DFT results

Q: What does r²SCAN+rVV10 give for triclinic Pa7LiP4S12 (P1, No. 1)?
A: The formation energy is -1.57 eV/atom.

Task: estimate the DFT (PBE) result for hexagonal AlCa3N (P63/mmc, No. 194).
Answer: formation energy -0.46 eV/atom

Q: What does DFT (r2SCAN) give for hexagonal potassium peroxide (K2O2) (P-62m, No. 189)?
A: The formation energy is -1.15 eV/atom.
In the lab, K2O2 (Cmce) shows a formation enthalpy of -494.1 kJ/mol (298.15 K).

Q: What does r²SCAN+rVV10 give for tetragonal Rh2Li5 (P4/mbm, No. 127)?
A: The formation energy is -0.07 eV/atom.

Task: estimate the DFT (r2SCAN) result for monoclinic NiSrNa3Ge (P21/m, No. 11).
Answer: formation energy -0.21 eV/atom

Task: estimate the r²SCAN+rVV10 result for tetragonal TiMgNa2S4 (I-4, No. 82).
Answer: formation energy -1.47 eV/atom

Q: What does rev-vdW-DF2 give for RbBiF4 (P21/m)?
A: The formation energy is -2.66 eV/atom.

Q: What does DFT (r2SCAN) give for orthorhombic magnesium nickel hydride (Mg2NiH4) (Fddd, No. 70)?
A: The formation energy is -0.15 eV/atom.

Task: estimate the r²SCAN+U result for trigonal Al2NiSrO6 (P-31m, No. 162).
Answer: formation energy -2.65 eV/atom

Task: estimate the DFT (r2SCAN) result for orthorhombic TiZrN (Pmn21, No. 31).
Answer: formation energy -1.36 eV/atom

Task: estimate the DFT (r2SCAN) result for WPdP8 (P-1).
Answer: formation energy -0.04 eV/atom

Task: estimate the DFT (r2SCAN) result for cubic MnMo (Pm-3m, No. 221).
Answer: formation energy 0.23 eV/atom

Q: What does DFT (r2SCAN) give for cubic Ti3Sc2Ca3O12 (Ia-3d, No. 230)?
A: The formation energy is -3.55 eV/atom.

Task: estimate the DFT (r2SCAN) result for cubic ReMo2V (Fm-3m, No. 225).
Answer: formation energy -0.16 eV/atom

Task: estimate the r²SCAN+rVV10 result for tetragonal AlAgI4 (I-4, No. 82).
Answer: formation energy -0.61 eV/atom

Q: What does DFT (r2SCAN) give for orthorhombic iron(II) fluoride (FeF2) (Pbca, No. 61)?
A: The formation energy is -2.34 eV/atom.
In the lab, FeF2 (P42/mnm) shows a formation enthalpy of -711.3 kJ/mol (298 K).

Q: What does DFT (r2SCAN) give for Ga6S7 (P3m1)?
A: The formation energy is -0.76 eV/atom.

Q: What does DFT (r2SCAN) give for Sc2BeAl (Fm-3m)?
A: The formation energy is -0.25 eV/atom.

Task: estimate the r²SCAN+rVV10 result for Pb2OSe (P21/m).
Answer: formation energy -0.88 eV/atom

Q: What does r²SCAN+D4 give for monoclinic titanium triselenide (TiSe3) (P21/m, No. 11)?
A: The formation energy is -0.97 eV/atom.

Task: estimate the hybrid DFT (HSE06) result for orthorhombic CuLiF4 (Cmmm, No. 65).
Answer: formation energy -2.03 eV/atom

Q: What does DFT (r2SCAN) give for trirutile zinc tantalate?
A: The formation energy is -2.79 eV/atom.

Task: estimate the r²SCAN+D4 result for monoclinic silver thiocyanate (AgSCN) (C2/m, No. 12).
Answer: formation energy 0.26 eV/atom
As measured, AgSCN (thiocyanate, C2/c) has a formation enthalpy of 21 kcal/mol, or 0.228 eV/atom (298 K).

Q: What does r²SCAN+rVV10 give for rhombohedral SnYPSe (R3m, No. 160)?
A: The formation energy is -1.17 eV/atom.